DFT results

- GaPO4·H2O [C2/c]: DFT-r2SCAN energy spacing of the two uppermost valence bands 0.18 eV